{"formula": "AgMo6Se8", "sg": "R-3", "xc": "r2SCAN", "density [g/cm³]": 6.93, "energy above competing phases [meV/atom]": 41, "cohesive energy [eV/atom]": 4.35, "states at Fermi level [per eV per atom]": 0.68}
{"formula": "CaMg2As2", "sg": "P-3m1", "xc": "HSE06", "calculated band gap [eV]": 1.90}
{"formula": "Ag4Zn7In4SnTe16", "sg": "P1", "case": "without spin polarization", "xc": "HSEsol", "density [g/cm³]": 5.89}
{"formula": "(01-12) LiNbF6 surface", "sg": "R-3", "xc": "r2SCAN+rVV10", "semilocal electron affinity [eV]": 4.76, "semilocal ionisation energy [eV]": 10.90}
{"formula": "orthorhombic perovskite PrInO3", "xc": "HSE06", "remark": "4f levels left out", "calculated band gap [eV]": 4.21}
{"formula": "MgMn2SnO6", "sg": "R3", "xc": "r2SCAN+U+rVV10", "bulk modulus [GPa]": 175}
{"formula": "(111) PtSi2 surface", "sg": "Fm-3m", "xc": "r2SCAN", "work function [eV]": 4.46}
{"formula": "chalcopyrite CdSiAs2", "sg": "I-42d", "xc": "HSE06", "energy of the cheapest swap of two unlike atoms [eV]": 1.83}